compound	symmetry	system	method	remark	binding energy to the dislocation in charge state -1 (positive = attractive) [eV]	binding energy to the dislocation in charge state 0 (positive = attractive) [eV]
SiC (carborundum)	P6₃mc	In on Si's site at the C core of the basal 90° Shockley partial, 4H polytype, Burgers vector 1/3⟨1-100⟩, line along ⟨11-20⟩, glide plane (0001), core structure: glide set, with the single-period reconstruction, one defect per 12.3 Å of line	r2SCAN meta-GGA	this method missed its lab check in Si	1.12	1.31